* BaCaMnSe3 in Cmcm: r2SCAN+rVV10 conduction-band density-of-states effective mass 0.60 m₀, N_C (300 K) 1.2e+19 cm⁻³, spacing of the two lowest conduction bands in the spin channel of the CBM 0.39 eV, effective mass of holes 3.1 m₀, m*_DOS,h 6.5 m₀, valence band effective density of states N_v at 300 K 4.2e+20 cm⁻³
* Zr2AsN in P63/mmc: r²SCAN optical dielectric constant (real part, 633 nm) 0.36, ε_2 at 633 nm 19
* Sc₆Ag₅Al in Cmmm: r²SCAN formation enthalpy -0.30 eV atom⁻¹
* magnesium hexafluoroarsenate in P1̄: r2SCAN+rVV10 stiffness coefficient c44 20.8 GPa, stiffness coefficient c55 19.2 GPa, stiffness coefficient c66 22.9 GPa, stiffness coefficient c14 -5.5 GPa, stiffness coefficient c15 -3.3 GPa, stiffness coefficient c16 -0.7 GPa
* C₂₂H₂₀N₆NiS₄ in P1̄: r2SCAN+rVV10 shifted to the HSE06 gap long-wavelength index of refraction 1.94, electronic dielectric constant 3.78, n at 589 nm 2.17, optical birefringence (λ → ∞) 0.473, birefringence at 589 nm 0.683, energy at which direct absorption first reaches 1 per micrometre 2.16 eV
* Ba2GdInSe5 in Cmc21: r2SCAN+rVV10 Bader volume averaged over Ba sites 27.0 Å^3, Bader volume averaged over Gd sites 17.7 Å^3, Bader volume averaged over In sites 20.0 Å^3, Bader volume averaged over Se sites 35.5 Å^3
* LiGaCr4Se8 in F-43m: r²SCAN bulk-to-shear modulus ratio 2.08, P-wave velocity V_P 4.57 km s⁻¹, shear wave velocity 2.47 km s⁻¹, Debye-averaged speed of sound 2.76 km s⁻¹, θ_D 297 K, minimum phonon thermal conductivity 0.69 W/(m K)
* NaPb2IO6 in P21/c: r²SCAN formation enthalpy -1.07 eV atom⁻¹
* RbKSb2O4 in C2: r²SCAN Sb–O nearest-neighbor distance 1.97 Å, K–O nearest-neighbor distance 2.72 Å, Rb–O nearest-neighbor distance 2.77 Å
* Sr₂Cu₄InSn₃ in P4̄m2: r²SCAN hyperbolic bandwidth 0.00 eV, average interband contribution to Im(ε) in the 800–2500 nm range 24
* Ag2Au3F6 in R-3c: r²SCAN N(E_F) with SOC 0.42 per eV per atom
* RaBeSiO4 in Cm: r²SCAN formation enthalpy -3.14 eV atom⁻¹
* V₄W₃Mo₄ in C2/m: r²SCAN V 3d electron count per atom (filled states) 3.9, DOS-weighted average of E − E_F over occupied V 3d states -1.60 eV, W 5d electron count per atom (filled states) 5.0, DOS-weighted average of E − E_F over occupied W 5d states -2.54 eV, Mo 4d electron count per atom (filled states) 5.3, DOS-weighted average of E − E_F over occupied Mo 4d states -2.55 eV
* RbBCl3 in Pnnm: r2SCAN+rVV10 energy separation between the two highest valence bands 0.00 eV
* Ca₂Au₆Zn₉ in P6/mmm: r²SCAN perceptual lightness L* 88, color coordinate a* 3, b* coordinate in CIELAB colour space 5, CIE 1976 a,b chroma 6
* Ti4InC3 in P63/mmc: r²SCAN C 2p electron count per atom (filled states) 3.4, DOS-weighted average of E − E_F over occupied C 2p states -3.35 eV